Relaxed structures from a DFT study of atomic N adsorbed on Rh(100)

They can include metastable forms and reference structures, such as a clean host or a free molecule. Learned potentials proposed many of the starting structures, and made any amorphous part.

A slab (NRh80), relaxed in rev-vdW-DF2 with the first 48 atoms held:
81
Lattice="10.7803 0 0 0 10.7803 0 0 0 22.5" pbc="T T F"
Rh 0 0 6
Rh 2.695 0 6
Rh 5.39 0 6
Rh 8.085 0 6
Rh 0 2.695 6
Rh 2.695 2.695 6
Rh 5.39 2.695 6
Rh 8.085 2.695 6
Rh 0 5.39 6
Rh 2.695 5.39 6
Rh 5.39 5.39 6
Rh 8.085 5.39 6
Rh 0 8.085 6
Rh 2.695 8.085 6
Rh 5.39 8.085 6
Rh 8.085 8.085 6
Rh 1.347 1.347 7.906
Rh 4.043 1.347 7.906
Rh 6.738 1.347 7.906
Rh 9.433 1.347 7.906
Rh 1.347 4.043 7.906
Rh 4.043 4.043 7.906
Rh 6.738 4.043 7.906
Rh 9.433 4.043 7.906
Rh 1.347 6.738 7.906
Rh 4.043 6.738 7.906
Rh 6.738 6.738 7.906
Rh 9.433 6.738 7.906
Rh 1.347 9.433 7.906
Rh 4.043 9.433 7.906
Rh 6.738 9.433 7.906
Rh 9.433 9.433 7.906
Rh 0 0 9.811
Rh 2.695 0 9.811
Rh 5.39 0 9.811
Rh 8.085 0 9.811
Rh 0 2.695 9.811
Rh 2.695 2.695 9.811
Rh 5.39 2.695 9.811
Rh 8.085 2.695 9.811
Rh 0 5.39 9.811
Rh 2.695 5.39 9.811
Rh 5.39 5.39 9.811
Rh 8.085 5.39 9.811
Rh 0 8.085 9.811
Rh 2.695 8.085 9.811
Rh 5.39 8.085 9.811
Rh 8.085 8.085 9.811
Rh 1.339 1.339 11.736
Rh 4.043 1.347 11.734
Rh 6.746 1.338 11.738
Rh 9.433 1.363 11.722
Rh 1.346 4.043 11.735
Rh 4.042 4.043 11.73
Rh 6.738 4.043 11.734
Rh 9.433 4.043 11.742
Rh 1.338 6.746 11.737
Rh 4.042 6.739 11.734
Rh 6.746 6.747 11.737
Rh 9.432 6.722 11.722
Rh 1.363 9.433 11.722
Rh 4.043 9.433 11.742
Rh 6.722 9.433 11.723
Rh 9.433 9.433 11.669
Rh 2.69 0.002 13.556
Rh 5.394 0.002 13.556
Rh 0.003 2.69 13.556
Rh 2.695 2.693 13.555
Rh 5.393 2.694 13.555
Rh 8.085 2.691 13.556
Rh 0.003 5.394 13.556
Rh 2.695 5.392 13.555
Rh 5.393 5.391 13.555
Rh 8.085 5.395 13.555
Rh 2.691 8.084 13.556
Rh 5.395 8.083 13.555
Rh 8.093 8.094 13.631
Rh 10.772 8.092 13.634
Rh 8.094 10.773 13.632
Rh 10.773 10.772 13.634
N 9.434 9.433 14.338

A slab (NRh80), relaxed in rev-vdW-DF2 with the first 48 atoms held:
81
Lattice="10.7803 0 0 0 10.7803 0 0 0 22.5" pbc="T T F"
Rh 0 0 6
Rh 2.695 0 6
Rh 5.39 0 6
Rh 8.085 0 6
Rh 0 2.695 6
Rh 2.695 2.695 6
Rh 5.39 2.695 6
Rh 8.085 2.695 6
Rh 0 5.39 6
Rh 2.695 5.39 6
Rh 5.39 5.39 6
Rh 8.085 5.39 6
Rh 0 8.085 6
Rh 2.695 8.085 6
Rh 5.39 8.085 6
Rh 8.085 8.085 6
Rh 1.347 1.347 7.906
Rh 4.043 1.347 7.906
Rh 6.738 1.347 7.906
Rh 9.433 1.347 7.906
Rh 1.347 4.043 7.906
Rh 4.043 4.043 7.906
Rh 6.738 4.043 7.906
Rh 9.433 4.043 7.906
Rh 1.347 6.738 7.906
Rh 4.043 6.738 7.906
Rh 6.738 6.738 7.906
Rh 9.433 6.738 7.906
Rh 1.347 9.433 7.906
Rh 4.043 9.433 7.906
Rh 6.738 9.433 7.906
Rh 9.433 9.433 7.906
Rh 0 0 9.811
Rh 2.695 0 9.811
Rh 5.39 0 9.811
Rh 8.085 0 9.811
Rh 0 2.695 9.811
Rh 2.695 2.695 9.811
Rh 5.39 2.695 9.811
Rh 8.085 2.695 9.811
Rh 0 5.39 9.811
Rh 2.695 5.39 9.811
Rh 5.39 5.39 9.811
Rh 8.085 5.39 9.811
Rh 0 8.085 9.811
Rh 2.695 8.085 9.811
Rh 5.39 8.085 9.811
Rh 8.085 8.085 9.811
Rh 1.348 1.347 11.734
Rh 4.051 1.338 11.738
Rh 9.424 1.34 11.735
Rh 6.737 1.363 11.722
Rh 1.347 4.043 11.729
Rh 4.043 4.043 11.734
Rh 6.738 4.043 11.742
Rh 9.431 4.043 11.735
Rh 1.347 6.739 11.734
Rh 4.051 6.746 11.736
Rh 6.737 6.722 11.722
Rh 9.423 6.746 11.736
Rh 1.347 9.433 11.742
Rh 4.027 9.433 11.723
Rh 6.738 9.433 11.668
Rh 9.449 9.433 11.722
Rh 2.7 0.002 13.556
Rh 10.776 0.002 13.556
Rh 0 2.693 13.555
Rh 2.698 2.694 13.555
Rh 5.39 2.691 13.556
Rh 8.088 2.689 13.556
Rh -0.001 5.392 13.555
Rh 2.698 5.391 13.555
Rh 5.39 5.395 13.555
Rh 8.088 5.395 13.556
Rh 2.7 8.083 13.556
Rh 5.397 8.094 13.631
Rh 8.078 8.091 13.634
Rh 10.776 8.084 13.556
Rh 5.399 10.773 13.632
Rh 8.079 10.773 13.633
N 6.74 9.433 14.337

A slab (NRh80), relaxed in rev-vdW-DF2 with the first 48 atoms held:
81
Lattice="10.7803 0 0 0 10.7803 0 0 0 22.5" pbc="T T F"
Rh 0 0 6
Rh 2.695 0 6
Rh 5.39 0 6
Rh 8.085 0 6
Rh 0 2.695 6
Rh 2.695 2.695 6
Rh 5.39 2.695 6
Rh 8.085 2.695 6
Rh 0 5.39 6
Rh 2.695 5.39 6
Rh 5.39 5.39 6
Rh 8.085 5.39 6
Rh 0 8.085 6
Rh 2.695 8.085 6
Rh 5.39 8.085 6
Rh 8.085 8.085 6
Rh 1.347 1.347 7.906
Rh 4.043 1.347 7.906
Rh 6.738 1.347 7.906
Rh 9.433 1.347 7.906
Rh 1.347 4.043 7.906
Rh 4.043 4.043 7.906
Rh 6.738 4.043 7.906
Rh 9.433 4.043 7.906
Rh 1.347 6.738 7.906
Rh 4.043 6.738 7.906
Rh 6.738 6.738 7.906
Rh 9.433 6.738 7.906
Rh 1.347 9.433 7.906
Rh 4.043 9.433 7.906
Rh 6.738 9.433 7.906
Rh 9.433 9.433 7.906
Rh 0 0 9.811
Rh 2.695 0 9.811
Rh 5.39 0 9.811
Rh 8.085 0 9.811
Rh 0 2.695 9.811
Rh 2.695 2.695 9.811
Rh 5.39 2.695 9.811
Rh 8.085 2.695 9.811
Rh 0 5.39 9.811
Rh 2.695 5.39 9.811
Rh 5.39 5.39 9.811
Rh 8.085 5.39 9.811
Rh 0 8.085 9.811
Rh 2.695 8.085 9.811
Rh 5.39 8.085 9.811
Rh 8.085 8.085 9.811
Rh 1.343 1.341 11.721
Rh 4.043 1.347 11.72
Rh 6.743 1.34 11.721
Rh 9.433 1.345 11.725
Rh 1.343 4.049 11.721
Rh 4.043 4.043 11.72
Rh 6.742 4.049 11.721
Rh 9.433 4.045 11.725
Rh 1.356 6.749 11.744
Rh 4.043 6.731 11.744
Rh 6.729 6.749 11.744
Rh 9.433 6.741 11.736
Rh 1.356 9.421 11.744
Rh 4.043 9.44 11.743
Rh 6.729 9.421 11.744
Rh 9.433 9.43 11.735
Rh 0.002 2.695 13.548
Rh 2.695 2.695 13.545
Rh 5.39 2.695 13.545
Rh 8.083 2.695 13.548
Rh 2.689 0.042 13.552
Rh 5.396 0.042 13.552
Rh 8.087 0.005 13.552
Rh 10.779 0.005 13.553
Rh 2.689 5.347 13.553
Rh 5.396 5.347 13.552
Rh 8.087 5.385 13.553
Rh 10.778 5.384 13.553
Rh 8.089 8.085 13.558
Rh 10.777 8.085 13.558
Rh 2.619 8.085 13.718
Rh 5.465 8.085 13.719
N 4.042 8.078 14.821
